DFT results

According to PBEsol on r2SCAN geometries, interstitial O (1.5 Å into the orthorhombic Hf0.5Zr0.5O2 from the electrode's outer plane that the polarization points away from; nearest its centre are O at 0.0 Å, Ti at 2.0 Å and Zr at 2.2 Å) in a stack of orthorhombic Hf0.5Zr0.5O2 sandwiched between two TiN(111) electrodes with 5.6 extra O/nm² (remark: atoms' shifts narrowly missed their lab check; one small model of the interface; the oxide has a head-to-head domain wall; includes a wider rearrangement of the stack; atoms move off their sites) has an initial-state Ti 2p binding-energy shift caused by the defect (one atom 2.9 Å from the defect's centre) of -0.35 eV, an initial-state O 1s binding-energy shift caused by the defect (one atom 3.2 Å from the defect's centre) of -0.40 eV, an initial-state N 1s binding-energy shift caused by the defect (one atom 3.3 Å from the defect's centre) of 0.08 eV and an initial-state Ti 2p binding-energy shift caused by the defect (one atom 3.3 Å from the defect's centre) of -0.01 eV. According to PBEsol on r2SCAN geometries, an N vacancy (4.2 Å into the electrode from the electrode's outer plane against the amorphous HfO2; nearest its centre are Ti at 2.1 Å, Ti at 2.1 Å and Ti at 2.2 Å) in a stack of amorphous HfO2 and amorphous SiO2 between TiN(001) electrodes with 1.7 more O per nm² (remark: atoms' shifts narrowly missed their lab check; one small model of the interface; the stack has a lower, rebuilt form) has an initial-state Ti 2p binding-energy shift caused by the defect (mean over 2 atoms 2.1 Å from the defect's centre) of -0.29 eV, an initial-state Ti 2p binding-energy shift caused by the defect (mean over 4 atoms 2.2 Å from the defect's centre) of -0.33 eV, an initial-state N 1s binding-energy shift caused by the defect (mean over 10 atoms 3.0 Å from the defect's centre, the lower in value of 2 sorts there) of 0.03 eV and an initial-state N 1s binding-energy shift caused by the defect (one atom 3.0 Å from the defect's centre, the higher in value of 2 sorts there) of 0.08 eV.